At the HSE06 hybrid DFT level, Na₃MnIn₃O₈ [R3̄m] shows a computed band gap of 3.72 eV.
At the r2SCAN+rVV10 shifted to the HSE06 gap level, BaSrMgTe3 [Pnma] shows a computed onset above band gap of 0.42 eV, an onset of direct absorption at 10 per μm of 3.44 eV, a direct absorption at 589 nm of 0.00 per μm and an efficiency of an ideal solar cell 0.5 μm thick by direct absorption of 6.9 %.
At the r2SCAN meta-GGA level, Ba₃Zn₁₁ [Immm] shows a nearest neighbours (Zn–Zn) of 2.51 Å and a nearest neighbours (Ba–Zn) of 3.36 Å.
According to r2SCAN meta-GGA, RuZn7 [Fm-3m] has a log moment slope with log volume of 10.9.
According to r2SCAN meta-GGA, Y₂Rh₄Cu₂B [I4/mmm] has a wavelength (dip in reflectance) of 500 nm and a reflectance (dip in reflectance) of 50 %.
At the r2SCAN meta-GGA level, AuZr₄N₃ [P6₃/mmc] shows an interband ε2 (3 eV) of 5.3 and an interband ε2 (5 eV) of 6.1.
At the r2SCAN+U level, Li2NpSnCl8 [P-1] shows a site moments (Np) of 2.87 μB.
According to r2SCAN+rVV10, RbTmSnBr₆ [P312] has a nearest neighbours (Tm–Br) of 2.76 Å, a nearest neighbours (Sn–Br) of 2.96 Å and a nearest neighbours (Rb–Br) of 3.37 Å.
According to r2SCAN meta-GGA, Co4NiGa5 [P4/mmm] has a nearest neighbours (Co–Ga) of 2.46 Å and a nearest neighbours (Ni–Ga) of 2.49 Å.
According to r2SCAN meta-GGA, Pt₃B [P222₁] has a mean Bader charge (Pt) of -0.17 e and a mean Bader charge (B) of 0.52 e.
According to r2SCAN meta-GGA, VMo2Cr [P4/mmm] has a wavelength (dip in reflectance) of 420 nm and a reflectance (dip in reflectance) of 57 %.
According to r2SCAN meta-GGA, ZrCoGa [P6̄2m] has a bulk modulus of 144 GPa.